Calculated properties

GGA-PBE gives monoclinic Sr4AlNbO8 [#12] a mean distance d_avg of the 6 nearest atoms from the Nb site of 1.984 Å.